First-principles data

Task: estimate the TASK result for an O vacancy with 2 neighboring O replaced by 2 N, near the a-HfO$_{2}$/a-In$_{2}$O$_{3}$ interface (z = 6.5 Å into amorphous In$_{2}$O$_{3}$, with z = 0 at interface 1) (remark: one site in one model; the glass itself may hold the carrier; involves a charge at which two N have bonded as N2 or its anion; the defect moves or rebonds away from this site; includes a wider rearrangement of the stack; the same calculation in HSE06 missed its lab check).
Answer: transition level above valence band of amorphous In2O3 (+6/+5) 1.25 eV and transition level above valence band of amorphous In2O3 (+5/+4) 1.64 eV